Computed values

Task: estimate the HISS+SOC result for the (1 0 0) surface of LaAgO (P4/nmm) (6.0 Å film).
Answer: ionisation energy 2.21 eV